## BaZr3O4F6 in Fm-3m, at 600 K
r2SCAN meta-GGA results
median free path (heat carriers): 11 nm
median speed (heat carriers): 3.0 km/s
median lifetime (heat carriers): 4.1 ps

## MgZn2S3 in Imm2, temp. 600 K
r2SCAN meta-GGA results
median free path (heat carriers): 100 nm
median speed (heat carriers): 2.9 km/s
median lifetime (heat carriers): 31 ps